Calculated properties

## Li₃PS₄ (space group Pmn2₁), holes in the valence band
r2SCAN + spin-orbit coupling results
thermopower S with 1e+18 carriers/cm³ at 300 K: 582 uV/K
thermopower S with 1e+19 carriers/cm³ at 300 K: 386 uV/K
thermopower S with 1e+20 carriers/cm³ at 300 K: 210 uV/K
thermopower S with 1e+21 carriers/cm³ at 300 K: 95 uV/K

## Mg₂CdZnO₄ (magnesium cadmium zinc oxide) (space group I4̄2m), holes in the valence band
r2SCAN + spin-orbit coupling results
peak τ-scaled power factor σS²/τ at 300 K: 16 ×10¹⁰ W/(m K² s)
peak τ-scaled power factor σS²/τ at 600 K: 37 ×10¹⁰ W/(m K² s)
peak τ-scaled power factor σS²/τ at 900 K: 46 ×10¹⁰ W/(m K² s)

## MnNbO₄ (manganese niobium oxide) (space group C2/m), 300 K
r2SCAN+U results
frequency below which phonons contribute 50% of κ_L: 68 1/cm
frequency below which phonons contribute 90% of κ_L: 273 1/cm

## BaCa₂In₆O₁₂ (barium calcium indium oxide) (space group P6̄)
r²SCAN results
strongest IR peak position: 351 1/cm
absolute infrared intensity of the most intense band: 3398 km/mol
summed IR intensity ΣI_IR: 14217 km/mol
largest ω_LO among the polar modes: 618 1/cm

## Na₂TiO₃ (sodium titanium oxide) (space group C2/c), holes in the valence band
r2SCAN + spin-orbit coupling results
thermopower S with 1e+18 carriers/cm³ at 600 K: 803 uV/K
thermopower S with 1e+19 carriers/cm³ at 600 K: 605 uV/K
thermopower S with 1e+20 carriers/cm³ at 600 K: 408 uV/K
thermopower S with 1e+21 carriers/cm³ at 600 K: 224 uV/K

## Ba₂Sr₂As₂O (space group I4/mmm), 300 K
r2SCAN+rVV10 results
single-grain lattice thermal conductivity κ_l (a axis, 100 nm grain): 1.5 W/m·K
intragrain lattice thermal conductivity along b for a grain size of 100 nm: 1.5 W/m·K
lattice thermal conductivity along the c axis within a single 100 nm grain: 0.86 W/m·K

## 3R-MoTe2 (space group R3m)
HSE06 + spin-orbit coupling results
ratio of electrical conductivity to relaxation time at 600 K without doping: 0.00015 ×10¹⁸ per Ω m s
ratio of electrical conductivity to relaxation time at 900 K without doping: 0.013 ×10¹⁸ per Ω m s

## MgTiIrGa intermetallic (space group F4̄3m), holes in the valence band
r2SCAN + spin-orbit coupling results
remark: The undoped crystal's own electrons and holes change the coefficient by 10 μV/K or more up to 10¹⁸ per cm³ at 900 K, and the second set's often at heavier doping and lower temperature too. Those values hang on the gap, and on giving electrons and holes the same relaxation time. HSE06 gives these bands a gap of 1.49 eV
(S²σ/τ)_max at T = 300 K subject to abs(S) ≥ 100 μV/K: 19 ×10¹⁰ W/(m K² s)

## Wadsley–Roth Nb₉O₂₁(PO₄) (space group I4̄)
r²SCAN results
remark: has imaginary modes; without LO-TO splitting
highest phonon wavenumber at q = 0 (without LO–TO splitting): 1083 1/cm

## BiMg2InO6 (space group R3), electrons
r2SCAN + spin-orbit coupling results
thermopower S with 1e+18 carriers/cm³ at 900 K: -509 uV/K
thermopower S with 1e+19 carriers/cm³ at 900 K: -313 uV/K
thermopower S with 1e+20 carriers/cm³ at 900 K: -139 uV/K

## Na₂AuAs (sodium gold arsenide) (space group Cmcm), holes in the valence band
r2SCAN + spin-orbit coupling results
remark: The undoped crystal's own electrons and holes change the coefficient by 10 μV/K or more up to 10¹⁹ per cm³ at 600 K and up to 10¹⁹ at 900 K, and the second set's often at heavier doping and lower temperature too. Those values, of which some even have their sign reversed, hang on the gap, and on giving electrons and holes the same relaxation time. r2SCAN usually makes a gap too narrow. HSE06 gives these bands a gap of 0.69 eV
thermopower S with 1e+18 carriers/cm³ at 900 K: -78 uV/K
thermopower S with 1e+19 carriers/cm³ at 900 K: 147 uV/K
thermopower S with 1e+20 carriers/cm³ at 900 K: 268 uV/K
thermopower S with 1e+21 carriers/cm³ at 900 K: 100 uV/K

## InGeS3 (space group P-31m)
r2SCAN+rVV10 results
centroid of the In-projected phonon DOS: 111 1/cm
centroid of the Ge-projected phonon DOS: 217 1/cm
centroid of the S-projected phonon DOS: 245 1/cm

## Hg₂BeTe₃ (mercury beryllium telluride) (space group Cmc2₁)
r2SCAN + spin-orbit coupling results
remark: The undoped crystal's own electrons and holes change the coefficient by 10 μV/K or more up to 10¹⁸ per cm³ at 900 K, and the second set's often at heavier doping and lower temperature too. Those values hang on the gap, and on giving electrons and holes the same relaxation time. r2SCAN usually makes a gap too narrow. HSE06 gives these bands a gap of 0.93 eV
Seebeck coefficient S_c of the undoped material at 300 K: -908 uV/K
Seebeck coefficient S_c of the undoped material at 600 K: -415 uV/K
Seebeck coefficient S_c of the undoped material at 900 K: -232 uV/K

## Al₂Se₃ (aluminum selenide) (space group Cc)
r2SCAN and r2SCAN+rVV10 results
remark: signs depend on the cell's orientation
optical-phonon contribution to the Pockels tensor element r33: -0.96 pm/V
optical-phonon contribution to the Pockels tensor element r21: -0.18 pm/V
optical-phonon contribution to the Pockels tensor element r62: -0.11 pm/V
optical-phonon contribution to the Pockels tensor element r23: 0.69 pm/V
optical-phonon contribution to the Pockels tensor element r11: -0.13 pm/V
optical-phonon contribution to the Pockels tensor element r42: 0.22 pm/V

## VO(OH)2 (space group C2/c)
r2SCAN+U+rVV10 and HSE06 results
high-frequency dielectric constant: 3.71
lattice contribution to the static dielectric constant: 4.28
refractive index: 1.93
n_max − n_min: 0.263
reflectance in the transparent region below the gap: 0.100
electronic polarizability α_e: 5.67 Å³ per formula unit
measured: refractive index 1.9 (duttonite, at 589 nm, mineral optical data)

## Ba₂YAg₅S₆ (barium yttrium silver sulfide) (space group C2/m)
r²SCAN results
square root of the a-axis mean-square displacement of Ag at 298 K: 0.159 Å
rms displacement u_rms of Ag along [010] at T = 298 K: 0.160 Å
rms thermal displacement of Ag atoms parallel to c at 298 K: 0.126 Å
square root of the a-axis mean-square displacement of Ba at 298 K: 0.107 Å
rms displacement u_rms of Ba along [010] at T = 298 K: 0.095 Å
rms thermal displacement of Ba atoms parallel to c at 298 K: 0.110 Å